DFT results

Within r²SCAN+rVV10, the titanium vanadium telluride TiVTe2 (P63/mmc) is found to have a gain of a non-collinear order over the lowest collinear one of 0.0 meV per magnetic atom, a gain of a non-collinear order with the crystal held of 5.5 meV per magnetic atom, a gain of a non-coplanar order over the lowest flat or collinear one of 0.0 meV per magnetic atom, a gain of the lowest order found, collinear or not, over the try's own of 0.0 meV per magnetic atom, a net moment per magnetic atom with spins free to turn of 0.00 μB and a magnetisation with spins free to turn of 0.00 T.